First-principles data

| compound | symmetry | case | theory | lowest zone-center optical phonon frequency (negative if imaginary) [cm⁻¹] |
|---|---|---|---|---|
| rock salt zinc(II) oxide | - | [110] axis strained by +2%, remaining dimensions unchanged | SevenNet-l3i5+D3(BJ) (machine-learned potential) | 184.7 |
| Pb2GeSiO8 | I-4, #82 | - | SevenNet-l3i5 (machine-learned potential) | 64.19 |